Task: estimate the DFT-r2SCAN result for B2Co5SiZn2 (P4/mbm).
Answer: lightness (L*) 75, CIELAB a* (+ red, − green) 4, yellowness (b*) 8 and chroma (C*_ab) 9

Task: estimate the DFT-r2SCAN result for GaPt3Sc4 (R-3m).
Answer: lightness (L*) 69, CIELAB a* (+ red, − green) 7, yellowness (b*) 15 and chroma (C*_ab) 16

Task: estimate the DFT-r2SCAN result for AlB2-type LuB2 (P6/mmm).
Answer: lightness (L*) 66, CIELAB a* (+ red, − green) -2, yellowness (b*) 6 and chroma (C*_ab) 6

Q: What does DFT-r2SCAN give for AgRhZr4 (P4/mmm)?
A: The lightness (L*) is 81, the CIELAB a* (+ red, − green) is -1, the yellowness (b*) is 1 and the chroma (C*_ab) is 1.

Q: What does DFT-r2SCAN give for Ir3La2PtSb4 (P-4m2)?
A: The lightness (L*) is 69, the CIELAB a* (+ red, − green) is -1, the yellowness (b*) is 0.00 and the chroma (C*_ab) is 1.

Q: What does DFT-r2SCAN give for LaPdAg (Pnma)?
A: The lightness (L*) is 73, the CIELAB a* (+ red, − green) is 0.00, the yellowness (b*) is 4 and the chroma (C*_ab) is 5.

Task: estimate the DFT-r2SCAN result for Ba4LaO12Zr3 (Im-3m).
Answer: lightness (L*) 36, CIELAB a* (+ red, − green) -3, yellowness (b*) -5 and chroma (C*_ab) 6

Task: estimate the DFT-r2SCAN result for CoScSi3 (Cmmm).
Answer: lightness (L*) 73, CIELAB a* (+ red, − green) -1, yellowness (b*) -1 and chroma (C*_ab) 2

Q: What does DFT-r2SCAN give for MnRhV2 (P4/mmm)?
A: The lightness (L*) is 79, the CIELAB a* (+ red, − green) is 0.00, the yellowness (b*) is 4 and the chroma (C*_ab) is 4.

Task: estimate the DFT-r2SCAN result for Ta2Rh3Pd3 (Pmmm).
Answer: lightness (L*) 82, CIELAB a* (+ red, − green) 2, yellowness (b*) -1 and chroma (C*_ab) 2

Q: What does DFT-r2SCAN give for Ni2PtCu2Zn2 (C2/m)?
A: The lightness (L*) is 83, the CIELAB a* (+ red, − green) is 0.00, the yellowness (b*) is 3 and the chroma (C*_ab) is 3.

Task: estimate the DFT-r2SCAN result for Pd6AuSn2 (C2/m).
Answer: lightness (L*) 80, CIELAB a* (+ red, − green) 2, yellowness (b*) 11 and chroma (C*_ab) 11

Task: estimate the DFT-r2SCAN result for IrNi2Zn4 (I4/mmm).
Answer: lightness (L*) 82, CIELAB a* (+ red, − green) -3, yellowness (b*) 8 and chroma (C*_ab) 9

Task: estimate the r²SCAN+rVV10 result for Ba4CuZn (P4/mmm).
Answer: lightness (L*) 74, CIELAB a* (+ red, − green) 2, yellowness (b*) 5 and chroma (C*_ab) 6

Q: What does DFT-r2SCAN give for Fe5Si (P-3m1)?
A: The lightness (L*) is 78, the CIELAB a* (+ red, − green) is 5, the yellowness (b*) is 5 and the chroma (C*_ab) is 7.

Task: estimate the DFT-r2SCAN result for Ac4AgO7 (C2/m).
Answer: lightness (L*) 44, CIELAB a* (+ red, − green) -5, yellowness (b*) 2 and chroma (C*_ab) 6

Q: What does r²SCAN+rVV10 give for La6Si2SbTe3 (C2/m)?
A: The lightness (L*) is 64, the CIELAB a* (+ red, − green) is -2, the yellowness (b*) is -2 and the chroma (C*_ab) is 3.

Q: What does DFT-r2SCAN give for Pd3Pt2In4 (C2/m)?
A: The lightness (L*) is 75, the CIELAB a* (+ red, − green) is 5, the yellowness (b*) is 5 and the chroma (C*_ab) is 7.

Q: What does DFT-r2SCAN give for ordered NiGe0.5Si0.5 (Pmn2_1)?
A: The lightness (L*) is 78, the CIELAB a* (+ red, − green) is -2, the yellowness (b*) is 5 and the chroma (C*_ab) is 5.

Task: estimate the DFT-r2SCAN result for GaPd12Sb3 (P4/mmm).
Answer: lightness (L*) 85, CIELAB a* (+ red, − green) -1, yellowness (b*) 2 and chroma (C*_ab) 2

Q: What does DFT-r2SCAN give for MgRh3V2 (P4/mmm)?
A: The lightness (L*) is 81, the CIELAB a* (+ red, − green) is 2, the yellowness (b*) is 0.00 and the chroma (C*_ab) is 2.

Task: estimate the DFT-r2SCAN result for InPdSc2 (P4/mmm).
Answer: lightness (L*) 70, CIELAB a* (+ red, − green) 1, yellowness (b*) 6 and chroma (C*_ab) 6

Q: What does DFT-r2SCAN give for Au7Ga3Sn (C2/m)?
A: The lightness (L*) is 86, the CIELAB a* (+ red, − green) is 0.00, the yellowness (b*) is 0.00 and the chroma (C*_ab) is 0.00.

Task: estimate the DFT-r2SCAN result for C2LaRu2 (Fddd).
Answer: lightness (L*) 76, CIELAB a* (+ red, − green) -1, yellowness (b*) 4 and chroma (C*_ab) 5

Task: estimate the DFT-r2SCAN result for Ir6MgP4 (P-6m2).
Answer: lightness (L*) 74, CIELAB a* (+ red, − green) -5, yellowness (b*) 1 and chroma (C*_ab) 5

Task: estimate the DFT-r2SCAN result for trivanadium tetrasulfide (C2/m).
Answer: lightness (L*) 63, CIELAB a* (+ red, − green) 2, yellowness (b*) 1 and chroma (C*_ab) 2

Task: estimate the DFT-r2SCAN result for GaNbPd (P6_3/mmc).
Answer: lightness (L*) 81, CIELAB a* (+ red, − green) 0.00, yellowness (b*) 6 and chroma (C*_ab) 6

Q: What does DFT-r2SCAN give for B2Ru3Sm (P6/mmm)?
A: The lightness (L*) is 73, the CIELAB a* (+ red, − green) is 9, the yellowness (b*) is 2 and the chroma (C*_ab) is 9.

Q: What does DFT-r2SCAN give for Au4Ga3InSr2 (P-4m2)?
A: The lightness (L*) is 87, the CIELAB a* (+ red, − green) is -2, the yellowness (b*) is 4 and the chroma (C*_ab) is 4.

Q: What does DFT-r2SCAN give for Ag4Al2Mg (I4/mmm)?
A: The lightness (L*) is 87, the CIELAB a* (+ red, − green) is -1, the yellowness (b*) is 3 and the chroma (C*_ab) is 3.

Task: estimate the DFT-r2SCAN result for Ta2RuB2 (P4/mbm).
Answer: lightness (L*) 78, CIELAB a* (+ red, − green) -1, yellowness (b*) 6 and chroma (C*_ab) 6

Task: estimate the DFT-r2SCAN result for AuPd5Y6 (Immm).
Answer: lightness (L*) 75, CIELAB a* (+ red, − green) 5, yellowness (b*) 19 and chroma (C*_ab) 20